Calculated properties

VMnRh2 [Fm-3m] | r2SCAN | density of states at the Fermi level 0.715 per eV per atom